formula & case & theory & remark & result \\
\hline
dissociation of adsorbed SiH$_2$I$_2$ into adsorbed SiHI$_2$ and H on the Si-terminated C54-TiSi$_2$(111) surface precovered with 3.7 N(CH$_3$)$_2$/nm² & lateral cell area: 1.36 nm² & harmonic transition-state theory on RPBE//rev-vdW-DF2 & the layer rearranges into a higher form than its reference, and a lower one may exist & log10 of the backward rate constant in s⁻¹ (300 °C, per site at unit coverages) 8.5 \\
NH$_2$ + O → NH + OH reaction with all species adsorbed on Ir(100) & - & harmonic transition-state theory on r²SCAN+rVV10//rev-vdW-DF2 & the same calculation in rev-vdW-DF2 missed its lab check on barriers & log10 of the backward rate constant in s⁻¹ (300 °C, per site at unit coverages) 11.0 \\
SiH$_3$CH$_3$_ad → CH$_3$_ad + SiH$_3$_ad on Br-precovered TaSi$_2$(10$\bar{1}$2) (Si-term., 7.9 Br_ad/nm²) & lateral cell area: 1.53 nm² & harmonic transition-state theory on RPBE//rev-vdW-DF2 & the surface itself rearranges; an adsorbed state may be short-lived; the layer has a lower arrangement that the search missed; the layer rearranges into a higher form than its reference, and a lower one may exist; may include a further rebuilding of the surface & log10 of the backward rate constant in s⁻¹ (300 °C, per site at unit coverages) -6.1 \\
CH$_3$CH$_2$I* → CH$_3$CHI* + H* on Ru(0001) precovered with 5.9 CH$_3$/nm² & lateral cell area: 1.02 nm² & harmonic transition-state theory on rev-vdW-DF2 & this method missed its lab check on clean surfaces' barriers; an adsorbed state may be short-lived; the barrier may be too high, as the path starts above the reactants' lowest state & log10 of the backward rate constant in s⁻¹ (300 °C, per site at unit coverages) 7.1 \\
reaction Ni(iPr-amd)2* → Ni(iPr-amd)* + iPr-amd* on Ni/Si-terminated NiSi(010) (axes b < a < c) & iPr-amd: N,N'-diisopropylacetamidinate & harmonic transition-state theory on optB88-vdW//rev-vdW-DF2 & the same calculation in rev-vdW-DF2 missed its lab check on barriers & log10 of the backward rate constant in s⁻¹ (300 °C, per site at unit coverages) -13.3; log10 of the reaction probability per collision from the gas (300 °C) 0.0 \\
CH$_3$CH$_2$OH* → CH$_3$CH$_2$O* + H* on Mo(110) precovered with 1.7 C$_6$H$_6$/nm² & lateral cell area: 1.75 nm² & harmonic transition-state theory on RPBE//rev-vdW-DF2 & - & log10 of the backward rate constant in s⁻¹ (300 °C, per site at unit coverages) 0.0 \\
SiH$_4$_ads + F_ads → SiH$_3$_ads + HF_ads on the Si-terminated tetragonal MoSi$_2$(112) surface pre-covered by 16.9 fluorine atoms per square nanometre & lateral cell area: 1.24 nm² & harmonic transition-state theory on optB88-vdW//rev-vdW-DF2 & the same calculation in rev-vdW-DF2 missed its lab check on clean surfaces' barriers; the surface itself rearranges; the layer rearranges into a higher form than its reference, and a lower one may exist; the layer has a lower arrangement that the search missed; the layer rearranges into a lower form than its reference; may include a further rebuilding of the surface; the barrier may be too low, as DFT didn't follow the whole path & log10 of the backward rate constant in s⁻¹ (300 °C, per site at unit coverages) 0.6 \\
the reaction CH2N* → HCN* + H* on Si-terminated Mo3Si(110) precovered with 17.7 Si per nm² & 1.35 nm² cell & harmonic transition-state theory on optB88-vdW//rev-vdW-DF2 & the same calculation in rev-vdW-DF2 missed its lab check on clean surfaces' barriers; the surface itself rearranges; the layer rearranges into a lower form than its reference; the search may have missed a lower arrangement of the layer & log10 of the backward rate constant in s⁻¹ (300 °C, per site at unit coverages) 5.1 \\
reaction Si3H8* → SiH3SiH2* + SiH3* on Ni-terminated δ-Ni2Si(100) (axes b < a < c) precovered with 5.7 CO per nm² & lateral cell area: 1.05 nm² & harmonic transition-state theory on r²SCAN+rVV10//rev-vdW-DF2 & the same calculation in rev-vdW-DF2 missed its lab check on clean surfaces' barriers; the layer rearranges into a higher form than its reference, and a lower one may exist; the barrier may be too high, as the path starts above the reactants' lowest state & log10 of the backward rate constant in s⁻¹ (300 °C, per site at unit coverages) -8.5 \\
reaction SiH3CH3* → CH3* + SiH3* on Si-terminated CoSi2(111) precovered with 5.4 CH3 per nm² & lateral cell area: 1.12 nm² & harmonic transition-state theory on rev-vdW-DF2 & this method missed its lab check on clean surfaces' barriers; the surface itself rearranges; the layer rearranges into a lower form than its reference & log10 of the backward rate constant in s⁻¹ (300 °C, per site at unit coverages) -9.8 \\
the reaction HCHO* → CH2* + O* on Rh(111) precovered with 9.9 CO per nm² & 1.01 nm² cell & harmonic transition-state theory on RPBE//rev-vdW-DF2 & - & log10 of the backward rate constant in s⁻¹ (300 °C, per site at unit coverages) 2.0; log10 of the reaction probability per collision from the gas (300 °C, if the layer doesn't block it) -22.6 \\
reaction Si$_3$H$_8$* → SiH$_3$SiH$_2$SiH$_2$* + H* on Si-terminated PtSi(011) (axes b < a < c) precovered with 6.3 Cl per nm² & lateral cell area: 1.58 nm² & harmonic transition-state theory on RPBE//rev-vdW-DF2 & the surface itself rearranges & log10 of the backward rate constant in s⁻¹ (300 °C, per site at unit coverages) 6.6; log10 of the reaction probability per collision from the gas (300 °C, if the layer doesn't block it) -24.1 \\
the reaction Ir(EtCp)(cod)* → Ir(cyclo[C(CHCH3)CHCHCHCH])(cod)* + H* on Al/Ir-terminated IrAl(110) & cod: 1,5-cyclooctadiene & harmonic transition-state theory on RPBE//rev-vdW-DF2 & an adsorbate's ring lies on the surface, and has nearly left its metal & log10 of the backward rate constant in s⁻¹ (300 °C, per site at unit coverages) 4.2 \\
the reaction Ni(tmeda)(CH3)Cl* + H* → Ni(tmeda)Cl* + CH4* on Al-terminated NiAl(100) & tmeda: tetramethylethylenediamine & harmonic transition-state theory on optB88-vdW//rev-vdW-DF2 & the same calculation in rev-vdW-DF2 missed its lab check on barriers & log10 of the backward rate constant in s⁻¹ (300 °C, per site at unit coverages) -4.5 \\
surface reaction SiH$_2$I$_2$* → SiHI$_2$* + H* over CoSi(100) (Co/Si termination) at a Me-amd coverage of 3.2 per nm² & 1.56 nm² cell, Me-amd: N,N'-dimethylacetamidinate & harmonic transition-state theory on optB88-vdW//rev-vdW-DF2 & the same calculation in rev-vdW-DF2 missed its lab check on clean surfaces' barriers; the layer rearranges into a lower form than its reference; the layer has a lower arrangement that the search missed; the barrier may be too low, as DFT didn't follow the whole path & log10 of the backward rate constant in s⁻¹ (300 °C, per site at unit coverages) -1.2 \\
CH$_3$CH(CH$_3$)C(CH$_3$)CH$_3$* → CH$_3$C(CH$_3$)C(CH$_3$)CH$_3$* + H* on Al/Ru-terminated RuAl(110) & - & harmonic transition-state theory on r²SCAN+rVV10//rev-vdW-DF2 & the same calculation in rev-vdW-DF2 missed its lab check on barriers; the slab's lower magnetic state isn't used & log10 of the backward rate constant in s⁻¹ (300 °C, per site at unit coverages) 6.6 \\
reaction Hf(CH3O)(MeCp)2(NH2)* → Hf(CH3OH)(MeCp)2(NH)* on Hf/N-terminated HfN(100) & - & harmonic transition-state theory on RPBE//rev-vdW-DF2 & a pose with a barely broken bond is lower; the barrier may be far too high, as the path may not begin at the reactant's lowest pose & log10 of the backward rate constant in s⁻¹ (300 °C) 13.1 \\
the reaction ScBr3* + Si* → ScBr2* + SiBr* on Sc/Si-terminated ScSi(010) (axes c < a < b) & - & harmonic transition-state theory on rev-vdW-DF2 & this method missed its lab check on barriers; an adsorbate has partly split & log10 of the backward rate constant in s⁻¹ (300 °C, per site at unit coverages) 11.4 \\
CH$_3$C* → CH$_2$C* + H* on Si/Ti-terminated Ti$_5$Si$_3$(0001) & - & harmonic transition-state theory on optB88-vdW//rev-vdW-DF2 & the same calculation in rev-vdW-DF2 missed its lab check on barriers; the program warned about an electronic state; an adsorbed atom has sunk below the surface; the barrier may be too low, as DFT didn't follow the whole path & log10 of the backward rate constant in s⁻¹ (300 °C, per site at unit coverages) -1.2 \\
Si$_2$H$_6$* → SiH$_3$SiH$_2$* + H* on CsCl-type RuSi(110), Ru/Si termination, 2.1 C(CH2)3 per nm² precoverage & 0.97 nm² cell, tmm: trimethylenemethane & harmonic transition-state theory on optB88-vdW//rev-vdW-DF2 & the same calculation in rev-vdW-DF2 missed its lab check on clean surfaces' barriers; a bond is so stretched that an adsorbate may be little more than its pieces & log10 of the backward rate constant in s⁻¹ (300 °C, per site at unit coverages) 6.2 \\